According to PBE, tetragonal Na2SO4 (I-42m) has a net magnetization of 0.0 μ_B/atom. According to r²SCAN+rVV10, tetragonal CsPb2BrF4 (P4/mmm) has a net magnetization of 0.0 μ_B/atom. At the PBE level, orthorhombic Sc4TiNi2Si (Ima2) shows a net magnetization of 0.0 μ_B/atom. At the r²SCAN level, tetragonal Mg4TlBi3 (P4/mmm) shows a net magnetization of 0.0 μ_B/atom. According to r²SCAN+U, triclinic CrNbF6 (P-1) has a net magnetization of 0.6 μ_B/atom. According to r²SCAN, CsKO2 (Pmn21) has a net magnetization of 0.0 μ_B/atom. According to PBE, orthorhombic Ta2WNi2B (Cmcm) has a net magnetization of 0.0 μ_B/atom. According to PBE+U, monoclinic Y5Fe2O12 (C2/m) has a net magnetization of 0.0 μ_B/atom.